Q: What does PBEsol give for the (100) face of Sr2MgSb2 (Cmc21) (7.1 Å thick)?
A: The EA is 3.50 eV.

Q: What does LDA give for a sheet of Ga2Te5 (Cmc21) (2L) (remark: doubtful)?
A: The EA is 4.38 eV.

Task: estimate the N12-SX result for the (010) surface of Ti2N2O (Cmc21) (12.0 Å film).
Answer: EA 2.14 eV

Q: What does HSE06+D3(BJ) give for a sheet of V2SnPt2Se10 (Cm) (2 layers) (remark: doubtful: this k-mesh is coarse for a metal)?
A: The EA is 5.61 eV.

Q: What does HSE06 give for the (111) surface of Mg2RuH6 (Fm-3m) (11.4 Å film)?
A: The EA is 1.65 eV.

Task: estimate the r²SCAN result for the (010) face of MgCdTe2 (C2/m) (4.2 Å thick).
Answer: EA 3.78 eV

Task: estimate the LDA result for the (010) face of InAl2N3 (Cc) (14.6 Å thick).
Answer: EA 4.07 eV

Task: estimate the r²SCAN result for the (010) face of Ba2SeTe (Pmmn) (16.9 Å thick).
Answer: EA 2.35 eV

Q: What does r²SCAN give for the (010) face of Gd2Si2O7 (P21/c) (5.5 Å thick)?
A: The EA is 2.17 eV.

Task: estimate the r²SCAN+SOC result for the (11-20) face of LaYAsSb (R3m) (4.3 Å thick).
Answer: EA 3.16 eV

Q: What does r²SCAN give for the (10-10) face of GaAl2P3 (P31m) (11.6 Å thick)?
A: The EA is 3.84 eV.

Q: What does PBEsol+D3(BJ) give for the (100) face of RbLiZnO2 (I-4m2) (7.0 Å thick)?
A: The EA is 2.58 eV.

Task: estimate the HSE06 result for the (100) face of GeSiC2 (Ama2) (5.3 Å thick).
Answer: EA 4.45 eV

Q: What does PBEsol give for the (100) surface of In2PAs (Pca21) (10.9 Å film)?
A: The EA is 4.40 eV.

Task: estimate the HISS result for the (11-20) face of Hg4ZnSe2Te3 (R3m) (4.4 Å thick).
Answer: EA 3.56 eV

Task: estimate the r²SCAN result for the (110) face of SnSTe (Imma) (11.1 Å thick) (remark: doubtful: this method may have relaxed the cell to another structure than the given one).
Answer: EA 5.18 eV

Q: What does HSE06 give for the (11-20) face of Mg2Cd3S3Se2 (R3m) (6.2 Å thick)?
A: The EA is 3.47 eV.

Task: estimate the BLYP+D3 result for the (100) face of BaAl2Te4 (P4/nbm) (8.4 Å thick).
Answer: EA 2.76 eV

Task: estimate the PBEsol result for the (100) surface of Rb2GeBr2I2 (I4/mmm) (13.6 Å film).
Answer: EA 3.62 eV

Task: estimate the optB86b-vdW result for a sheet of Cu2MoSe4 (I-42m) (3 layers).
Answer: EA 4.45 eV

Task: estimate the r²SCAN result for the (11-20) face of Rb2YScS4 (P-3m1) (9.8 Å thick).
Answer: EA 2.26 eV

Q: What does HISS give for the (11-20) face of KLiRhF6 (P312) (10.5 Å thick)?
A: The EA is 6.80 eV.

Q: What does HISS give for the (010) face of AgGaTe2 (P21/c) (12.2 Å thick)?
A: The EA is 3.74 eV.

Task: estimate the PBEsol result for the (110) face of YSc2InN4 (Imma) (9.2 Å thick).
Answer: EA 2.66 eV